Computed values

| compound | case | method | remark | result |
|---|---|---|---|---|
| clean (101̄0) surface of wurtzite ZnO | Si atom (in H2ISi; bonded to 2 H and I, and to O of the surface) of reacted SiH2I2 (split into H2ISi (on O and Zn) and I (on Zn)), at a coverage of 0.75/nm² | r2SCAN ΔSCF on r2SCAN+rVV10 geometries | not checked against measurements; other products may be lower | Si 2p3/2 binding energy minus that of Si coordinated by 2 H and 2 I in gas-phase SiH₂I₂ -1.00 eV; Si 2p3/2 core-level shift excluding final-state screening (vs. Si coordinated to 2 H and 2 I in SiH₂I₂ gas) -0.11 eV; final-state contribution to the Si 2p3/2 core-level shift relative to Si bonded to 2 H and 2 I in gas-phase SiH₂I₂ -0.89 eV |
| clean (1̄11)-oriented monoclinic ZrO₂ surface | Si atom (bonded to 4 Cl, and to O of the surface) of intact adsorbed SiCl4, at a coverage of 0.75/nm² | PBEsol ΔSCF on r2SCAN+rVV10 geometries | not checked against measurements; at best metastable, as a reacted form is lower | ΔEB(Si 2p3/2) relative to Si bound to 4 Cl in SiCl₄(g) -2.07 eV |
| clean Cu(111) | Si atom (in H3OSi; bonded to 2 H and O, and to 3 Cu of the surface) of reacted SiH3(OH) (split into H3OSi (on Cu) and H (on Cu)), at a coverage of 1.14/nm² | RPBE ΔSCF on r2SCAN+rVV10 geometries | not checked against measurements; other products may be lower | ΔBE(Si 2p3/2) vs. Si bonded to 3 H and O in SiH₃(OH)(g) (adsorbate-free surface work function added) -2.82 eV |
| OH-terminated amorphous Al₂O₃ (7.2 OH nm⁻²) | Si atom (bonded to 4 O) of intact adsorbed Si(OEt)4, at a coverage of 0.45/nm² | HSE06 ΔSCF on r2SCAN+rVV10 geometries | not checked against measurements; one small patch, and a learned potential made the glass; the surface is metastable, as it has a lower form | core-level Si 2p3/2 binding-energy shift (relative to Si bonded to 4 O in gaseous Si(OEt)4) 0.81 eV |